Simulation summary

When ZnGeP2 (space group Pmn21) is calculated with r2SCAN+rVV10, the energy at which optical absorption first reaches 10 per micrometre is 1.967 eV, the reflectance at 589 nm is 36.68 %, the optical constant n at 589 nm is 3.991, the absorption index k at 589 nm is 0.549, the optical constant n at 193 nm is 1.641 and the absorption index k at 193 nm is 2.687. Measurements on ZnGeP2 (I-42d) find a refractive index of 3.14 (at 2300 nm). When MgFe6As4 (space group P-6m2) is calculated with PET-OMat-S (machine-learned potential), the Hill shear modulus is 67.75 GPa, the Young's modulus (Voigt–Reuss–Hill average) is 178.3 GPa, the elastic modulus C$_{11}$ is 260.4 GPa, the elastic modulus C$_{12}$ is 102.8 GPa, the elastic modulus C$_{13}$ is 133.1 GPa and the elastic modulus C$_{33}$ is 199.4 GPa. When BMn$_6$Zr$_2$ (space group Fm$\bar{3}$m, #225) is calculated with PBEsol, the electronic DOS in a window of about ±0.2 eV centered on the Fermi energy is 1.015 states/eV per atom, the spin polarisation near the Fermi level is -35.64 % and the maximum local spin moment is 1.853 μB. When Co$_6$Hf$_4$InMg$_3$ (space group Pm, #6) is calculated with LDA (remark: doubtful: it includes the strain energy of another functional's geometry), the heat of formation is -0.15 eV per atom. We ran r2SCAN on AgF$_6$KPt (space group P312, #149) (+2% biaxial strain in the (0001) plane) and found that its energy at which optical absorption first reaches 10 per micrometre is 2.530 eV, its reflectance at 589 nm is 7.752 %, its optical constant n at 589 nm is 1.772, its absorption index k at 589 nm is 0.000, its optical constant n at 193 nm is 1.523 and its absorption index k at 193 nm is 0.528. We ran PBEsol+DMFT on Ag$_2$Co$_8$Ni (space group C2/m, #12) and found that its calculated VBM–CBM gap is 0.00 eV. We ran rev-vdW-DF2 on La2Te2S (space group R-3m) (+3% biaxial strain in the (0001) plane, other dimensions held) and found that its orientationally averaged effective hole mass (harmonic average) is 1.574 m₀, its energy relative to the unstrained structure is 12.73 meV atom⁻¹ and its mean in-plane stress (negative in compression) is 1.863 GPa. When Ba$_2$BiO$_6$Sb (space group R$\bar{3}$, #148) (+0.5% biaxial strain in the (0001) plane) is calculated with GW (G₀W₀@HSE06), the calculated VBM–CBM gap is 3.36 eV.